DFT results

uncovered TiN(100) compared with amorphous Al2O3 having an OH density of 7.2 nm⁻², initial uptake of tricarbonyl(cycloheptatriene)molybdenum after the inhibitor acetic acid (100 Pa; a layer with a one-molecule gap in each cell wherever it stays), precursor gas at 10 Pa
functional: transition-state theory on rev-vdW-DF2//r2SCAN+rVV10 (no better than guessing on published processes)
remark: this method missed its lab check on sticking probabilities; first steps on ideal surfaces, not a film's selectivity; one patch of a glass that a learned potential made; the limits are for a further step that takes 1 s or no time; the slab has a lower form; this approach missed its lab check on selectivity; uptake on Al2O3 is rough; uptake on TiN(100) is rough
lower bound on log₁₀(r_TiN(100)/r_Al2O3) at 150 °C: -1.3
lower bound on log₁₀(r_TiN(100)/r_Al2O3) at 250 °C: -3.5
lower bound on log₁₀(r_TiN(100)/r_Al2O3) at 350 °C: -4.6
upper estimate of the log10 relative uptake rate, TiN (100) versus Al2O3, at 150 °C: 10.1
upper estimate of the log10 relative uptake rate, TiN (100) versus Al2O3, at 250 °C: 8.0
upper estimate of the log10 relative uptake rate, TiN (100) versus Al2O3, at 350 °C: 6.6